Simulation summary

formula & symmetry & system & theory & remark & result \\
\hline
β-Ge3N4 & P63/m & +0.5% biaxial strain in the (0001) plane & PBEsol & - & volume 12.6 Å³/atom \\
CaCdZnS$_3$ & #156 & +1% biaxial strain in the (0001) plane & PBE & without LO-TO splitting & highest optical phonon frequency at Γ 324 cm⁻¹ \\